Calculated properties

formula, space group, functional, remark, result
C15 CaNi2, Fd-3m, r²SCAN, the magnetic order is undecided, largest atomic magnetic moment 0.25 μ_B; magnetization 0.10 T; magnitude of the spin polarization at the Fermi level 16 %; energy of the lowest non-ferromagnetic order relative to the ferromagnetic state 3 meV per magnetic atom
Ca1 Mn1 Se2, No. 166, r2SCAN+rVV10, -, largest atomic magnetic moment 4.47 μ_B; magnetization 0.00 T; energy of the lowest non-ferromagnetic order relative to the ferromagnetic state -6 meV per magnetic atom